Computed values

[r²SCAN-D4//rev-vdW-DF2] solid Ce(C13H23)3 (C13H23 has SMILES C=C(C=C([CH2-])C(C)(C)C)C(C)(C)C), molecular solid crystallizing in P1̄, primitive cell containing 2 formula units (remark: the same calculation in rev-vdW-DF2 missed its lab check on differences between like compounds): static sublimation energy without vibrational contributions = 146.5 kJ/mol, enthalpy of sublimation at 298 K, estimated as the static sublimation energy minus 2RT = 141.5 kJ/mol, static sublimation energy (D4 dispersion term only) = 112.9 kJ/mol